## Sb2AsTeS (C2/m)
r²SCAN+D3(BJ) results
mixing energy relative to Sb2AsS2 and Sb2AsTe2 in the C2/m structure: 0.824 meV/atom